Simulation summary

We ran r²SCAN on CaMg4Sn2 (R-3m) and found that its bulk modulus K is 40 GPa.
When Sb16Se21S3 (P-1) is calculated with r2SCAN+rVV10, the ΔEf is -0.29 eV per atom.
We ran HSE06, as a correction to r2SCAN on the (110) surface of Ca2V2O7 (C2/m) (against: GaN) and found that its HSE06 ionization potential is 7.97 eV and its depth of the HSE06 conduction band minimum below the vacuum level is 3.06 eV.
We ran r²SCAN on CrCoB3 (Cmcm) and found that its mass density is 6.21 g/cm^3, its energy above the convex hull of competing phases is 6 meV per atom, its cohesive energy of the solid is 5.68 eV per atom and its D(EF) is 0.36 per eV per atom.
We ran r2SCAN+U on Mg3MoO6 (R3) and found that its calculated band-gap energy is 2.90 eV.
When interstitial Cl in Hf5CN4 (R-3m) is calculated with r²SCAN (remark: with one N atom pushed out of its site), the ΔV_rel(Cl_i) is 24.1 Å^3.
When a WC-type OsB(10-10) slab is calculated with r²SCAN, the surface energy γ is 3.16 J/m^2.
When Ba5Ag6 (Cmmm) is calculated with r²SCAN, the mass density is 5.78 g/cm^3, the energy above the convex hull of competing phases is 10 meV per atom, the cohesive energy of the solid is 2.75 eV per atom and the D(EF) is 0.61 per eV per atom.
We ran r2SCAN+rVV10 on an YCu2Ga3(010) slab (C2/m) and found that its surface energy γ is 1.52 J/m^2.
We ran r2SCAN+rVV10 on La4Bi3Se (P2/c) and found that its shear modulus G is 32 GPa and its elastic modulus (E) is 82 GPa.
When Cs24Pr7CrO24 (Cm) is calculated with GGA-PBEsol (remark: 4f moments left out), the net spin moment is 0.00 μ_B/atom.
When a NiV9O15(211) slab (P-1) is calculated with r²SCAN, the work function φ is 3.91 eV.
When La5Pt2O12 (C2/m) is calculated with r2SCAN+rVV10, the bulk modulus K is 141 GPa.
When NbWS4 (Pmmn) is calculated with r2SCAN+D4, the mass density is 5.90 g/cm^3, the energy above the convex hull of competing phases is 16 meV per atom and the D(EF) is 0.37 per eV per atom.
We ran HSE on ferberite (FeWO4) and found that its calculated direct band gap is 2.06 eV and its calculated Eg (with SOC) is 2.05 eV.
We ran r²SCAN on Nb36CrSi23 (Pmm2) and found that its mass density is 7.03 g/cm^3, its energy above the convex hull of competing phases is 54 meV per atom, its cohesive energy of the solid is 6.37 eV per atom and its D(EF) is 0.58 per eV per atom.
When a La2HgO2S2(401) slab (C2/m) is calculated with r²SCAN, the ionization energy is 5.14 eV.
When a Hg2CdTe3(22-1) slab (Cc) is calculated with r2SCAN+rVV10, the surface energy γ is 0.34 J/m^2.
When Hg2Cd2ZnTe5 (I-4m2) is calculated with r2SCAN+rVV10, the mass density is 6.63 g/cm^3, the energy above the convex hull of competing phases is 11 meV per atom and the cohesive energy of the solid is 2.20 eV per atom.
When Ag16Ga7SbB8S32 (P1) (spin-unpolarized) is calculated with r2SCANh, the mass density is 4.73 g/cm^3.
We ran HSE on SrCa2Ti2O7 (Cmc2_1) and found that its net spin moment is 0.00 μ_B/atom.
We ran HSE on SrY2Se4 (Pnma) and found that its calculated band-gap energy is 2.26 eV.
We ran r²SCAN on MnZr27Te26 (P-6m2) and found that its bulk modulus K is 98 GPa.
We ran a fit to the RPA's screening (on r2SCAN's bands) on Sm3NS3 (Pnma) and found that its range-separation parameter of the model dielectric function is 1.27 Å⁻¹.
We ran r²SCAN on Hf2AlSi2 (Immm) and found that its mean energy for a set of vacant lattice sites is 0.96 eV.
We ran r²SCAN on Ti10GeSb6 (P-31m) and found that its volume per atom is 18.3 Å³ per atom.
We ran r²SCAN on HfTiAl (P-3m1) and found that its shear modulus G is 60 GPa and its elastic modulus (E) is 152 GPa.
We ran r²SCAN on NbMo2Si6 (I4/mmm) and found that its volume per atom is 13.8 Å³ per atom.
When OsIrAl2 (Fm-3m) is calculated with r²SCAN, the ΔEf is -0.80 eV per atom.
We ran r²SCAN on CdSb-type ZnAs and found that its mass density is 6.00 g/cm^3, its energy above the convex hull of competing phases is 23 meV per atom and its cohesive energy of the solid is 2.37 eV per atom.
We ran BEEF-vdW on TiPtSi (Pnma) and found that its volume per atom is 15.0 Å³ per atom.
When an Er3Rh7P4(112) slab (C2/m) is calculated with r²SCAN, the work function φ is 4.22 eV.